Calculated properties

* Mg5TeSe4 [I-4m2]: r²SCAN+rVV10 EFG tensor eigenvalue V_zz for Te 9.57 ×10²¹ V/m², EFG asymmetry parameter η at the Te site 0.00
* Y5Sb4S [Immm]: r²SCAN+rVV10 hyperbolic bandwidth 0.00 eV, ⟨ε_2^inter⟩ (800–2500 nm) 4.5
* Rb2Mn2USe6 [C2/m]: r²SCAN+rVV10 Bader volume averaged over Rb sites 28.6 Å^3, Bader volume averaged over Mn sites 12.0 Å^3, Bader volume averaged over U sites 19.5 Å^3, Bader volume averaged over Se sites 34.2 Å^3
* Li4Ni3Mn(PO4)4 [Pm]: HSE calculated lowest direct bandgap 4.28 eV
* BaAg2MgF6 [P21/c]: r²SCAN 4d orbital population per Ag atom (occupied states) 9.9, silver 4d band centre (filled states only, valence band top at zero) -0.88 eV, 5p orbital population per Ba atom (occupied states) 5.9, barium 5p band centre (filled states only, valence band top at zero) -10.63 eV, 2p orbital population per F atom (occupied states) 5.8, fluorine 2p band centre (filled states only, valence band top at zero) -3.36 eV
* Pa2SbN2 [I4/mmm]: r²SCAN Pa-projected spin moment magnitude from a calculation with spin-orbit coupling 0.26 μB, net spin magnetisation including spin-orbit coupling 0.91 μB per formula unit
* Cs4TlI5 [I4]: r²SCAN+rVV10 E_f -1.54 eV/atom
* In2CrSe4 [Imma]: r²SCAN+rVV10 nearest-neighbour Cr–Se distance 2.59 Å, nearest-neighbour In–Se distance 2.65 Å
* Ba2SrMoO6 [I4/m]: r²SCAN with spin–orbit coupling spin splitting of the valence band 0.00 meV, k-linear spin-splitting coefficient of the valence band 0.00 eV Å, spin splitting of the conduction band 0.00 meV, spin-splitting coefficient α for conduction electrons 0.00 eV Å
* ZrSiSb2 [Pm]: r²SCAN real relative permittivity (n² − k²) at 633 nm 12, ε_2 at 633 nm 29
* Ca3NbN3 [Cmcm]: r²SCAN rigidity modulus 48.1 GPa, E 122 GPa, Poisson ratio (ν) 0.26, mass density 3.55 g cm⁻³, B 84.6 GPa, universal anisotropy factor A_U 0.50
* La2GaSi2 [Immm]: r²SCAN incompressibility 66 GPa
* C16H16BrNO5 [P21]: r²SCAN+rVV10 electron m* (∥ b) 13 m0, m_e* (6° from a*) 14 m0
* V4Ni5 [I4/mmm]: r²SCAN electronic density of states at the Fermi level N(E_F) 0.98 per eV per atom
* Ca3NiIn3Sn2 [P-62m]: r²SCAN EFG tensor eigenvalue V_zz for Ca -0.85 ×10²¹ V/m², EFG asymmetry parameter η at the Ca site 0.17, absolute value of eQV_zz/h at the calcium nucleus 0.837 MHz, highest NQR transition frequency for Ca 0.179 MHz, EFG tensor eigenvalue V_zz for Ni 4.31 ×10²¹ V/m², EFG asymmetry parameter η at the Ni site 0.00
* AlPuF6 [Fm-3m]: r²SCAN+U EFG tensor eigenvalue V_zz for Al -0.29 ×10²¹ V/m², EFG asymmetry parameter η at the Al site 0.00, absolute value of eQV_zz/h at the aluminum nucleus 1.04 MHz, highest NQR transition frequency for Al 0.311 MHz, EFG tensor eigenvalue V_zz for F 8.62 ×10²¹ V/m², EFG asymmetry parameter η at the F site 0.02
* antiperovskite Pr3InN: r²SCAN+rVV10 reflectivity (450 nm) 51 %, reflectivity (550 nm) 57 %, reflectivity (633 nm) 59 %, reflectivity (650 nm) 57 %
* Ag3Ga5 [Pmm2]: r²SCAN worst-axis ρ_0λ 12.6 ×10⁻¹⁶ Ω m²
* SrRhPd2B [P4/mmm]: r²SCAN elastic stiffness C11 217 GPa, elastic stiffness C12 73.4 GPa, elastic stiffness C13 90.9 GPa, elastic stiffness C33 260 GPa, elastic stiffness C44 52.8 GPa, elastic stiffness C66 9.4 GPa
* C6H2F4 [C2/c]: r²SCAN+rVV10 nearest-neighbour C–H distance 1.08 Å, nearest-neighbour C–F distance 1.33 Å
* SrZn5 [P6/mmm]: r²SCAN average net Bader charge per Sr atom 1.31 e, average net Bader charge per Zn atom -0.26 e
* La4Au2N [Cmce]: r²SCAN EFG tensor eigenvalue V_zz for N 0.98 ×10²¹ V/m², EFG asymmetry parameter η at the N site 0.03, absolute value of eQV_zz/h at the nitrogen nucleus 0.484 MHz, highest NQR transition frequency for N 0.366 MHz
* ScCuAl5 [P4/mmm]: r²SCAN ħω_p (intraband, unscreened) 5.30 eV, minimum unscreened plasma energy over polarizations 4.09 eV, lowest-energy plasmon 15.70 eV, solar energy absorption of an opaque layer 39 %, fraction of daylight transmitted by a 10-nm-thick film 15 %, hyperbolic bandwidth 0.00 eV
* Ba3CaI8 [Cm]: r²SCAN+rVV10 5p orbital population per Ba atom (occupied states) 6.0, barium 5p band centre (filled states only, valence band top at zero) -12.22 eV, 5p orbital population per I atom (occupied states) 5.7, iodine 5p band centre (filled states only, valence band top at zero) -1.19 eV